Within r²SCAN with spin–orbit coupling, tetragonal HfZr2Pd4Sb4 (I-42m, tetragonal) is found to have a r²SCAN energy gap with spin-orbit interaction of 0.65 eV.
tetragonal Sb2OS2 (P4/nmm, tetragonal) was studied in r²SCAN with spin–orbit coupling, where its r²SCAN energy gap with spin-orbit interaction equals 0.14 eV.